First-principles data

r2SCAN predicts that orthorhombic ThNiBe (space group Pnma) has a ΔH_f of -0.23 eV atom⁻¹.
r2SCAN gives CaP3 (space group P-1) a ΔH_f of -0.75 eV atom⁻¹.
r2SCAN+D4 gives rhombohedral (H3O)Cl3 (space group R3m) a ΔH_f of -0.69 eV atom⁻¹.
r2SCAN+U gives monoclinic Rb2CoFeO4 (space group Pc) a ΔH_f of -1.58 eV atom⁻¹.
HSE06 predicts that orthorhombic TiGeSiO6 (space group Ima2) has a ΔH_f of -2.58 eV atom⁻¹.
PBE predicts that orthorhombic Na5BO4 (space group Pmmn) has a ΔH_f of -1.56 eV atom⁻¹.
r2SCAN+U gives triclinic K13Fe4O17 (space group P1) a ΔH_f of -1.48 eV atom⁻¹.
r2SCAN gives tetragonal Sc3Co2Cd (space group P4/mmm) a ΔH_f of -0.34 eV atom⁻¹.
r2SCAN+U gives orthorhombic Sr2Co2O5 (space group Amm2) a ΔH_f of -2.08 eV atom⁻¹.
r2SCAN predicts that monoclinic HfCoH6 (space group C2/c) has a ΔH_f of -0.15 eV atom⁻¹.
PBEsol predicts that Heusler MgNi2In has a ΔH_f of -0.20 eV atom⁻¹.
r2SCAN+U gives tetragonal K3Co2F7 (space group I4/mmm) a ΔH_f of -2.74 eV atom⁻¹.